Calculated properties

Ga4AlAs2Sb3 in Imm2 by DFT-HSE06 -> mean electron effective mass 0.06 m_e
Ca2HfOS3 in Immm by MS1 -> mean electron effective mass 0.50 m_e
Sr4N2HCl in R-3m by DFT-PBEsol -> mean electron effective mass 0.82 m_e
Pb4CdS5 in I4/m by DFT-PBEsol -> mean electron effective mass 0.20 m_e
HfTi2GeC4 in P3m1 by TASK -> mean electron effective mass 0.54 m_e
SrLi2Te2 in I4/mmm by revTPSS (remark: doubtful) -> mean electron effective mass 0.35 m_e
Ba3As2Sb in P-62m by r2SCAN+D3(BJ) -> mean electron effective mass 0.28 m_e
K2SiGeH6 in Pm by DFT-PBEsol -> mean electron effective mass 0.86 m_e
Fr2ZnF4 in I4/mmm by DFT-PBEsol -> mean electron effective mass 0.36 m_e
NaSrSeCl in R3m by MS2 -> mean electron effective mass 0.36 m_e
Ga5NAs4 in I-4 by HISS -> mean electron effective mass 0.09 m_e
CuAuZnGeS4 in I-4 by DFT-PBEsol (remark: doubtful: the gap is so narrow that the bands may be inverted) -> mean electron effective mass 0.06 m_e